vdW-DF2 run on C8 Si5 Zr3 [P3m1] (remark: doubtful: it includes the strain energy of another functional's geometry) finished: formation energy from the elements = -0.10 eV atom⁻¹
hybrid DFT (HSE06) run on Ca1 Ni1 Si3 [Cmmm] finished: formation energy from the elements = -0.47 eV atom⁻¹
hybrid DFT (HSE06) run on Zr6RuTeSe [P-6] finished: formation energy from the elements = -0.77 eV atom⁻¹
hybrid DFT (HSE06) run on Be7 Cd1 S5 Se3 [P3m1] (remark: doubtful: it includes the strain energy of another functional's geometry) finished: formation energy from the elements = -0.97 eV atom⁻¹
DFT (PBEsol) run on AgAlS₂ (silver thioaluminate) [P3m1] finished: formation energy from the elements = -0.74 eV atom⁻¹
PET-OMAD-S (machine-learned potential) run on Pb2CdSn3S6 [C2/m] finished: formation energy from the elements = -0.50 eV atom⁻¹
DFT (PBEsol) run on Cr3 Ge2 Nb3 [R32] finished: formation energy from the elements = -0.21 eV atom⁻¹
PET-OMat-S (machine-learned potential) run on InB4N2P3 [R3m] (remark: doubtful: it includes the strain energy of another functional's geometry) finished: formation energy from the elements = -0.15 eV atom⁻¹
DFT (PBEsol) run on NaCl-type mercury(II) selenide, initial structure: I4/mmm finished: formation energy from the elements = -0.12 eV atom⁻¹; vs measured: HgSe (α, F-43m): formation enthalpy = -58 kJ/mol (298 K, average of high-temperature measurements, third law vapour pressure)
MACE-MPA-0 (machine-learned potential) run on Bi2 Sb6 Sn3 [R3m] finished: formation energy from the elements = 0.01 eV atom⁻¹
AM05 run on La5 Sn1 Zn2 [I4/mcm] (remark: doubtful: it includes the strain energy of another functional's geometry) finished: formation energy from the elements = -0.34 eV atom⁻¹
DFT (LDA) run on Pt5 Zn1 [P4/mmm] finished: formation energy from the elements = -0.19 eV atom⁻¹
RPA@r2SCAN run on BSe (boron monoselenide) [P6₃/mmc] finished: formation energy from the elements = 1.00 eV atom⁻¹
rVV10 run on C₁₆H₄₈Ge₄Ga₂P₂ [P1̄] finished: formation energy from the elements = -0.18 eV atom⁻¹
DFT (r2SCAN) run on Ba2 La2 O12 W2 Zn1 [R3̄] finished: formation energy from the elements = -3.01 eV atom⁻¹
optB86b-vdW run on AgLi2LaBi2 [P-3m1] finished: formation energy from the elements = -0.60 eV atom⁻¹
DFT (r2SCAN) run on C2 Cr1 In2 Zr3 [P3m1] finished: formation energy from the elements = -0.62 eV atom⁻¹
rev-vdW-DF2 run on Sn4HfS4Se6 [P3m1] finished: formation energy from the elements = -0.62 eV atom⁻¹
DFT (PBEsol) run on La2 O6 Pt1 Zn1 [P2₁/c] finished: formation energy from the elements = -2.30 eV atom⁻¹
SCAN run on Cu4 Ga1 Zr1 [F4̄3m] (remark: doubtful: it includes the strain energy of another functional's geometry) finished: formation energy from the elements = -0.18 eV atom⁻¹
hybrid DFT (HSE06) run on Mg4 Mn1 Pd5 [P4/mmm] (remark: not the ground state) finished: formation energy from the elements = -0.83 eV atom⁻¹
DFT (r2SCAN) run on Cr5 Ir1 [P4/mmm] (remark: doubtful) finished: formation energy from the elements = 0.01 eV atom⁻¹
DFT (PBEsol) run on Mo1 Ni1 Si7 W3 [Pmm2] finished: formation energy from the elements = 0.07 eV atom⁻¹
DFT (PBEsol) run on RuNi4Al5 [P4/mmm] finished: formation energy from the elements = -0.68 eV atom⁻¹